Calculated properties

Task: estimate the HSE06 result for MnPt4 (No. 87) (remark: not the ground state).
Answer: lowest ω_opt(Γ) (< 0 if imaginary) 105.9 cm-1

Task: estimate the SevenNet-0 (machine-learned potential) result for NaBaAgSnSe4 (No. 82).
Answer: lowest ω_opt(Γ) (< 0 if imaginary) 27.33 cm-1